Computed values

With WC, we obtain for Te (R-3) (remark: doubtful: it relaxed to a cell whose proportions differ from the given one's by over 8%; without LO-TO splitting) a highest-frequency Γ mode without LO–TO splitting of 117 cm^-1. Measurements on Te (phase not stated) find a highest zone-centre phonon of 142 cm⁻¹ (single crystal, 300 K, transverse mode, E perpendicular to c, infrared reflectivity oscillator fit).
With SevenNet-0 (machine-learned potential), we obtain for tetragonal NbW$_{4}$ (I4/mmm, no. 139) (remark: without LO-TO splitting) a highest-frequency Γ mode without LO–TO splitting of 177 cm^-1.